| crystal | space group | method | result |
|---|---|---|---|
| trigonal WMoSe3S | P3m1, No. 156 | HSE06 | calculated Eg (direct) 1.10 eV; calculated band gap including spin-orbit coupling 0.79 eV; calculated lowest direct bandgap including spin-orbit interaction 0.79 eV |
| rhombohedral Cs2TlSc3F12 | R-3m, No. 166 | HSE06 | calculated Eg (direct) 6.57 eV; calculated band gap including spin-orbit coupling 6.27 eV; calculated lowest direct bandgap including spin-orbit interaction 6.28 eV |
| monoclinic C36H38N4O2 | C2, No. 5 | HSE06 | calculated Eg (direct) 3.44 eV; calculated band gap including spin-orbit coupling 3.42 eV |
| triclinic C13H9ClN2O2S | P-1, No. 2 | r2SCAN+rVV10 | calculated Eg (direct) 2.74 eV |
| tetragonal Li2BaI4 | I-42d, No. 122 | r2SCAN+rVV10 | calculated Eg (direct) 4.46 eV; calculated band gap including spin-orbit coupling 4.20 eV |
| orthorhombic MgZnHfO4 | Imma, No. 74 | r²SCAN | calculated Eg (direct) 3.91 eV; calculated band gap including spin-orbit coupling 3.91 eV |
| tetragonal Ra3InS4Cl | I4/mcm, No. 140 | r2SCAN+rVV10 | calculated Eg (direct) 3.36 eV; calculated band gap including spin-orbit coupling 3.32 eV |
| GdS2Br2 | P-1 | HSE06 | calculated Eg (direct) 2.47 eV |
| tetragonal BaLa2MnSe5 | I4/mcm, No. 140 | HSE06 | calculated Eg (direct) 1.66 eV |
| triclinic CsPuSiS4 | P-1, No. 2 | HSE06 | calculated Eg (direct) 2.92 eV |
| CoCm7Cl12 | R-3 | r2SCAN+U+rVV10 | calculated Eg (direct) 0.11 eV; calculated band gap including spin-orbit coupling 0.06 eV |
| UP2S6 | P42/m | HSE06 | calculated Eg (direct) 2.53 eV |